formula; case; method; remark; energy to release H to an interstitial site 6.0 Å into amorphous InGaZnO4, Fermi level at the VBM of amorphous InGaZnO4 [eV]; binding energy of H relative to interstitial H at 6.0 Å into the amorphous InGaZnO4, positive for bound, E_F at the a-InGaZnO4 midgap [eV]
C substituting for O, with H added, near the a-SiO2/a-InGaZnO4 interface; at a depth of 2.5 Å in amorphous InGaZnO4 from interface 2; HSE06; "one site in one model; includes a wider rearrangement of the stack; an unsure charge correction; the passivant doesn't stay bonded at the defect; not checked against measurements"; 0.15; 0.15